| formula | symmetry | system | functional | remark | result |
|---|---|---|---|---|---|
| ZrO2 | Pca21 | H on O's site, on the 4a site with 3 Zr + 1 O neighbours at a mean 2.23 Å | HSE06 | - | H–Zr nearest-neighbour bond length for charge +1 2.13 Å; off-center distance of the H dopant, charge state +1 0.04 Å; H–Zr nearest-neighbour bond length for charge -1 2.06 Å; off-center distance of the H dopant, charge state -1 0.44 Å |
| zircon-type ZrSiO4 | - | H(O) | HSE06 | this charge state isn't settled | H–Zr nearest-neighbour bond length for charge -2 1.87 Å; off-center distance of the H dopant, charge state -2 1.05 Å; H–Si nearest-neighbour bond length for charge -3 1.79 Å; off-center distance of the H dopant, charge state -3 1.07 Å |